First-principles data

## Zr-Pt-Ga compound Zr2Pt3Ga5 in Cmc21
r²SCAN results
calculated band gap E_g: 0.0 eV

## sodium lithium antimonide Na2LiSb in P63/mmc
r2SCAN+SOC results
valence-band spin splitting: 0.00 meV
k-linear spin-splitting coefficient of the valence band: 0.00 eV Å
conduction-band spin splitting: 0.00 meV
CB spin-splitting coefficient α: 0.00 eV Å

## Co2Se3 (dicobalt triselenide) in R-3c
r²SCAN results
ρλ along the worst axis: 83.8 ×10⁻¹⁶ Ω m²

## barium vanadium molybdenum oxide BaVMoO6 in C2
r2SCAN+U results
mass per unit volume: 4.81 g/cc

## Ca8Zn3CoSi8O28 in P-4
r2SCAN+U results
enthalpy of formation: -3.1 eV atom⁻¹

## Ba-Pd-Ag-Sn compound BaPdAgSn2 in I-4m2
r²SCAN results
wavelength at the reflectance minimum: 390 nm
reflectance at the dip minimum: 37 %

## SnVO4 in I41md
r2SCAN+U results
bulk/shear modulus ratio: 2.12
longitudinal speed of sound: 7.75 km s⁻¹
shear wave velocity: 4.17 km s⁻¹
average acoustic velocity: 4.66 km s⁻¹
Debye temp.: 624 K
κ_L,min: 1.8 W/(m K)

## yttrium scandium iridium oxide YScIrO6 in P-31c
r²SCAN results
separation of the two highest valence bands in the VBM spin channel: 0.00 eV